{"compound": "(1 1 1)-oriented NiRuGa2 surface", "space_group": "No. 123", "method": "r2SCAN", "remark": "on (111), next to Ru", "kinetic barrier to dissociation of surface-bound H2S with the r2SCAN meta-GGA [eV]": 0.39, "DFT-r2SCAN transition-state energy for bond cleavage in H2S [eV]": -0.467}
{"compound": "Sr4PdBi8", "space_group": "Pmm2", "system": "(113) surface", "method": "r2SCAN", "remark": "on the Pd side of (113), S nearest to Sr, H to Bi", "kinetic barrier to dissociation of surface-bound H2S with the r2SCAN meta-GGA [eV]": 0.16, "DFT-r2SCAN transition-state energy for bond cleavage in H2S [eV]": -0.364}
{"compound": "(1 1 4)-oriented MgPd6In surface", "space_group": "No. 107", "method": "r2SCAN", "remark": "on the first side of (114), next to Pd", "kinetic barrier to dissociation of surface-bound H2S with the r2SCAN meta-GGA [eV]": 0.04, "DFT-r2SCAN transition-state energy for bond cleavage in H2S [eV]": -0.667}
{"compound": "(0 1 1)-oriented Pd2PtP surface", "space_group": "No. 62", "method": "r2SCAN", "remark": "on (011), S next to Pd, H to Pt", "kinetic barrier to dissociation of surface-bound H2S with the r2SCAN meta-GGA [eV]": 0.24, "DFT-r2SCAN transition-state energy for bond cleavage in H2S [eV]": -0.329}
{"compound": "(11-21)-oriented BaPd2Zn3 surface", "space_group": "No. 191", "method": "r2SCAN", "remark": "on (11−21), S next to Ba, H to Pd", "kinetic barrier to dissociation of surface-bound H2S with the r2SCAN meta-GGA [eV]": 0.09, "DFT-r2SCAN transition-state energy for bond cleavage in H2S [eV]": -0.465}
{"compound": "(0 0 1)-oriented Ni3ZnB2 surface", "space_group": "No. 12", "method": "r2SCAN", "remark": "on (001), S next to Zn, H to Ni", "kinetic barrier to dissociation of surface-bound H2S with the r2SCAN meta-GGA [eV]": 0.23, "DFT-r2SCAN energy of side-by-side H2S dissociation products [eV]": -2.00, "DFT-r2SCAN transition-state energy for bond cleavage in H2S [eV]": -0.257}
{"compound": "(2 0 -1)-oriented Y2PtGa3 surface", "space_group": "No. 8", "method": "r2SCAN", "remark": "on the first side of (20−1), S next to Y, H to Pt and Y", "kinetic barrier to dissociation of surface-bound H2S with the r2SCAN meta-GGA [eV]": 0.24, "DFT-r2SCAN transition-state energy for bond cleavage in H2S [eV]": -0.582}
{"compound": "(1 1 2)-oriented Pd4CuGaP surface", "space_group": "No. 123", "method": "r2SCAN", "remark": "on (112), next to Pd", "kinetic barrier to dissociation of surface-bound H2S with the r2SCAN meta-GGA [eV]": 0.31, "DFT-r2SCAN transition-state energy for bond cleavage in H2S [eV]": -0.29, "DFT-r2SCAN energy of side-by-side H2S dissociation products [eV]": -0.72}